Computed values

crystal & case & method & distance from the Na atom to its nearest neighbour, S (charge +1) [Å] \\
\hline
2H-molybdenum disulfide & interstitial Na atom & r2SCAN+rVV10 & 2.54 \\